Calculated properties

When the gas-phase dissociation GeEt4⁺ → GeEt3 + C2H5⁺ is calculated with ωB97M-V//ωB97X-D3(BJ) (remark: not checked against measurements), the energy of dissociation at 0 K is 2.94 eV.
When the gas-phase dissociation MoO2(OEt)⁺ → MoO2 + OEt⁺ (rearranged) is calculated with ωB97M-V//ωB97X-D3(BJ) (remark: not checked against measurements), the energy of dissociation at 0 K is 2.07 eV.
When the gas-phase dissociation SeCl(OEt)⁻ → Se(OEt)⁻ + Cl is calculated with ωB97M-V//ωB97X-D3(BJ) (remark: not checked against measurements), the energy of dissociation at 0 K is 2.51 eV.
We ran ωB97M-V//ωB97X-D3(BJ) on the gas-phase dissociation GeCl2(OtBu)⁺ → GeCl(OtBu)⁺ + Cl (remark: not checked against measurements; the ion is at best metastable) and found that its energy of dissociation at 0 K is 3.40 eV.